Simulation summary

| Formula | Symmetry | Functional | Surface energy [J/m2] |
|---|---|---|---|
| Mn2Rh3Sb (0001) | P-3m1 | r2SCAN | 1.54 |